Calculated properties

Within rVV10, SnGeS2 (Pmn21) (at 8 GPa) is found to have a longest center-to-vertex distance in the S coordination polyhedron of 2.659 angstrom and a dilatation ΔV/V of -14.81 %.

Within MACE-MPA-0 (machine-learned potential), SrTi$_{2}$SnO$_{6}$ (Fm$\bar{3}$m, no. 225) (remark: without LO-TO splitting) is found to have a highest optical phonon frequency at Γ of 797 cm⁻¹.